1. hexagonal GaHf (space group P6̄m2, hexagonal), (112̄0) face, film 6.2 angstroms in thickness: PBE DOS near EF (about ±0.2 eV) 0.655 states/eV per atom
2. bcc Fe (space group Im-3m), (111) surface, 9.8 Å film: PW91 DOS near EF (about ±0.2 eV) 1.069 states/eV per atom, spin polarisation of the electronic states near the Fermi level -26.48 %, maximum atom-resolved spin moment 3.101 μ_B
3. CuScAsCl (space group R3m), sheet, 2 layers: PBE+D3(BJ) DOS near EF (about ±0.2 eV) 0.672 states/eV per atom, spin polarisation of the electronic states near the Fermi level 18.91 %, maximum atom-resolved spin moment 0.262 μ_B
4. orthorhombic Ge₆NbTa₂ (space group C222, orthorhombic), (001) face, film 6.8 angstroms in thickness: r2SCAN+SOC DOS near EF (about ±0.2 eV) 0.847 states/eV per atom
5. rock salt LuS: PBEsol DOS near EF (about ±0.2 eV) 0.404 states/eV per atom, average Fermi velocity 9.553 10⁵ m/s
6. tetragonal CoMn₂Ni (space group P4/mmm, tetragonal), (110) face, film 8.1 angstroms in thickness: PW91 DOS near EF (about ±0.2 eV) 1.097 states/eV per atom, spin polarisation of the electronic states near the Fermi level 32.00 %, maximum atom-resolved spin moment 3.602 μ_B
7. Zr, (0001) thin film, thickness ~8 Å, Ta replacing the outermost Zr atoms: PBE+SOC DOS near EF (about ±0.2 eV) 1.611 states/eV per atom
8. Nb2CN (space group P3m1), (11-20) surface, 9.8 Å film: r2SCAN DOS near EF (about ±0.2 eV) 0.510 states/eV per atom